Simulation summary

| crystal | system | theory | remark | result |
|---|---|---|---|---|
| clean (110) surface of tungsten | tetrakis(dimethylamido)molybdenum adsorbed on a full inhibitor layer of bis(dimethylamino)dimethylsilane (bound by SiMe2(NMe2)2 → SiC4H12N* + C2H6N*; 1.3 per nm²), 1.48 nm² slab cell, gas phase at 10 Pa | transition-state theory on r2SCAN+rVV10 | not checked against measurements; with estimated vibrations | log10(θ) at adsorption-desorption equilibrium for the intact molecule, 250 °C, reactions ignored -9.2 |
| amorphous SiO2 with 4.1 OH per nm² | bis(2,4-dimethylpentadienyl)ruthenium adsorbed on a full inhibitor layer of acetic acid (bound by AcOH + OH* → C2H3O2* + H2O; 3.4 per nm²), less one molecule per cell,, 1.45 nm² cell, gas at 10 Pa | transition-state theory on rev-vdW-DF2//r2SCAN+rVV10 | not checked against measurements; one patch of a glass that a learned potential made; the slab has a lower form; with estimated vibrations | log10(θ) at adsorption-desorption equilibrium for the intact molecule, 250 °C, reactions ignored -9.0 |
| clean (110) surface of molybdenum | trimethylgallium adsorbed on a full inhibitor layer of aniline (bound by aniline → C6H6N* + ½ H2; 2.6 per nm²), 1.54 nm² slab cell, gas phase at 10 Pa | transition-state theory on r2SCAN+rVV10 | not checked against measurements; with estimated vibrations | log10(θ) at adsorption-desorption equilibrium for the intact molecule, 250 °C, reactions ignored -6.0 |
| hydroxylated (1̄11) surface of monoclinic ZrO₂, with 4.5 bridging OH groups per nm² | tricarbonyl(trimethylenemethane)ruthenium adsorbed on a full inhibitor layer of bis(dimethylamino)dimethylsilane (bound by SiMe2(NMe2)2 + H* → SiC4H12N* + C2H7N; 2.3 per nm²), 1.33 nm² slab cell, gas phase at 10 Pa | transition-state theory on HSE06-D3(BJ)//r2SCAN+rVV10 | not checked against measurements; the reference layer relaxed to a lower form; with estimated vibrations | log10(θ) at adsorption-desorption equilibrium for the intact molecule, 250 °C, reactions ignored -10.4 |
| amorphous Si₃N₄ with 4.3×10¹⁴ cm⁻² NH₂ and 4.3×10¹⁴ cm⁻² NH | methoxo(methyl)bis(methylcyclopentadienyl)hafnium adsorbed on a full inhibitor layer of acetic acid (bound by AcOH + NH2* → C2H3O2* + NH3; 4.3 per nm²), 1.16 nm² slab cell, gas phase at 10 Pa | transition-state theory on optB88-vdW//r2SCAN+rVV10 | not checked against measurements; one patch of a glass that a learned potential made; the slab has a lower form; with estimated vibrations | log10(θ) at adsorption-desorption equilibrium for the intact molecule, 250 °C, reactions ignored -5.1 |
| clean TiN(100) surface | MoO2Cl2 adsorbed on a full inhibitor layer of butyltrihydroxysilane (bound by Si(nBu)(OH)3 → SiC4H11O3* + ½ H2; 5.6 per nm²), 1.78 nm² slab cell, gas phase at 10 Pa | transition-state theory on rev-vdW-DF2//r2SCAN+rVV10 | not checked against measurements; with estimated vibrations | log10(θ) at adsorption-desorption equilibrium for the intact molecule, 400 °C, reactions ignored -10.9 |
| bare Cu(111) | bis(ethylcyclopentadienyl)ruthenium adsorbed on a full inhibitor layer of hexafluoroacetylacetone (enol) (bound by Hhfac → C5HO2F6* + ½ H2; 2.7 per nm²), less one molecule per cell,, 1.48 nm² cell, gas at 10 Pa | transition-state theory on optB88-vdW//r2SCAN+rVV10 | not checked against measurements; the inhibitors move aside, over an unknown barrier; with estimated vibrations | log10(θ) at adsorption-desorption equilibrium for the intact molecule, 250 °C, reactions ignored -0.7 |
| amorphous HfO2 with 6.7 OH per nm² | methoxo(methyl)bis(methylcyclopentadienyl)hafnium adsorbed on a full inhibitor layer of acetic acid (bound by AcOH + OH* → C2H3O2* + H2O; 6.7 per nm²), less one molecule per cell,, 1.19 nm² cell, gas at 10 Pa | transition-state theory on rev-vdW-DF2//r2SCAN+rVV10 | not checked against measurements; one patch of a glass that a learned potential made; with estimated vibrations | log10(θ) at adsorption-desorption equilibrium for the intact molecule, 250 °C, reactions ignored -9.1 |
| a-Al₂O₃ (7.2 OH/nm²) | phenol adsorbed, 1.11 nm² slab cell, gas phase at 10 Pa | transition-state theory on HSE06-D3(BJ)//r2SCAN+rVV10 | not checked against measurements; includes a surface proton's move; one patch of a glass that a learned potential made; the slab has a lower form | log10(θ) at adsorption-desorption equilibrium for the intact molecule, 250 °C, reactions ignored -0.9 |
| bare Ru(0001) | tetrakis(dimethylamido)hafnium adsorbed on a full inhibitor layer of benzenethiol (bound by PhSH → C6H5* + S* + ½ H2; 1.9 per nm²), 1.57 nm² cell, gas at 10 Pa | transition-state theory on optB88-vdW//r2SCAN+rVV10 | not checked against measurements; with estimated vibrations | log10(θ) at adsorption-desorption equilibrium for the intact molecule, 250 °C, reactions ignored -6.2 |
| Si₀.₅Ge₀.₅(100)-(2×1):Cl (1 Cl per dimer atom) | Ge2H6 adsorbed, 1.22 nm² slab cell, gas phase at 10 Pa | transition-state theory on HSE06-D3(BJ)//r2SCAN+rVV10 | not checked against measurements; a lower, reacted state exists; one random arrangement of the alloy | log10(θ) at adsorption-desorption equilibrium for the intact molecule, 250 °C, reactions ignored -8.9 |
| a-TiO₂ (4.1 OH/nm²) | bis(ethylcyclopentadienyl)ruthenium adsorbed on a full inhibitor layer of butanethiol (bound by BuSH + OH* → C4H9S* + H2O; 2.7 per nm²), 1.46 nm² slab cell, gas phase at 10 Pa | transition-state theory on r2SCAN+rVV10 | not checked against measurements; one patch of a glass that a learned potential made; with estimated vibrations | log10(θ) at adsorption-desorption equilibrium for the intact molecule, 250 °C, reactions ignored -7.1 |